First-principles data

When interstitial B in ZrSiO4 in I41/amd is calculated with r²SCAN, the nearest-neighbour B–O distance, charge state +1 is 1.40 Å, the nearest-neighbour B–O distance, charge state -1 is 1.34 Å, the nearest-neighbour B–O distance, charge state -2 is 1.42 Å and the nearest-neighbour B–O distance, charge state -3 is 1.45 Å.